Computed values

## Nb2Ti3N5 in P-6m2
PET-OMat-S (machine-learned potential) results
Voigt–Reuss–Hill shear modulus: 179.8 GPa
aggregate Young's modulus Y (VRH): 443.0 GPa
C11: 521.7 GPa
C12: 143.6 GPa
C13: 116.8 GPa
C33: 691.3 GPa

## ScSnN2 in P4/mmm
PET-OMAD-S (machine-learned potential) results
C44: 76.30 GPa
Poisson's ratio (Voigt–Reuss–Hill average): 0.267
longitudinal wave speed c_L in a polycrystal: 6.734 km s⁻¹
transverse sound velocity v_t of the polycrystalline aggregate: 3.796 km s⁻¹
Debye temperature from elastic constants: 542.9 K

## ZnAc2O4 in I4/mmm, -0.5% (001) biaxial strain
r2SCANh results
calculated smallest valence-to-conduction band gap at the same k-point: 4.221 eV

## Fe6CoPt2Mn in P4mm
SevenNet-0 (machine-learned potential) results
average volume per atom: 12.4 Å^3/atom